Computed values

Task: estimate the PBEsol on r2SCAN+rVV10 geometries result for a shorted capacitor of polar (Pca21) Hf0.5Zr0.5O2 (001) between Mo(110) electrodes (8 cation planes thick, ordered alloy, bcc Mo strained to fit the film, abrupt single-domain model, polarization counted from cubic fluorite, with 1/2 H added for each outermost cation at its top interface, polarized toward the top interface) (remark: the same calculation in HSE06 missed its lab check).
Answer: electron injection barrier at the electrode from which the polarization points away 1.45 eV, φ_Bn at the interface where P points from the film into the electrode 1.56 eV, p-type Schottky barrier with polarisation pointing away from the interface 2.59 eV and depth of the valence-band maximum below the electrode Fermi level (P toward the interface) 2.48 eV

Task: estimate the PBEsol on r2SCAN+rVV10 geometries result for a shorted capacitor of polar (Pca21) Hf0.5Zr0.5O2 (001) between W(110) electrodes (8 cation planes thick, ordered alloy, bcc W strained to fit the film, abrupt single-domain model, polarization counted from cubic fluorite, with 1/2 O added and 1/2 H added for each outermost cation at its top interface, polarized away from the top interface) (remark: the same calculation in HSE06 missed its lab check).
Answer: electron injection barrier at the electrode from which the polarization points away 1.40 eV, φ_Bn at the interface where P points from the film into the electrode 1.60 eV, p-type Schottky barrier with polarisation pointing away from the interface 2.63 eV and depth of the valence-band maximum below the electrode Fermi level (P toward the interface) 2.44 eV

Q: What does RPBE on r2SCAN+rVV10 geometries give for a ferroelectric Pca2_1 Hf₀.₅Zr₀.₅O₂(111) film sandwiched between Ru(0001) electrodes under short-circuit conditions (6 cation planes thick, ordered alloy, hcp Ru strained to fit the film, abrupt single-domain model, polarization counted from cubic fluorite, with Si in place of all the outermost cations at its top interface, polarized toward the top interface) (remark: the same calculation in HSE06 missed its lab check; the film became distorted at an interface)?
A: The electron injection barrier at the electrode from which the polarization points away is 1.66 eV, the φ_Bn at the interface where P points from the film into the electrode is 2.10 eV, the p-type Schottky barrier with polarisation pointing away from the interface is 2.36 eV and the depth of the valence-band maximum below the electrode Fermi level (P toward the interface) is 1.92 eV.

Task: estimate the TASK on r2SCAN+rVV10 geometries result for the short-circuited Pt/BaTiO₃/Pt heterostructure (tetragonal P4mm film, all layers (001)-oriented) (9 cation planes thick, ending in BaO, fcc Pt strained to fit the film, abrupt single-domain model) (remark: the same calculation in HSE06 missed its lab check; the film is so thin that its interfaces distort its middle).
Answer: electron injection barrier at the electrode from which the polarization points away 0.78 eV, φ_Bn at the interface where P points from the film into the electrode 1.07 eV, p-type Schottky barrier with polarisation pointing away from the interface 1.86 eV and depth of the valence-band maximum below the electrode Fermi level (P toward the interface) 1.57 eV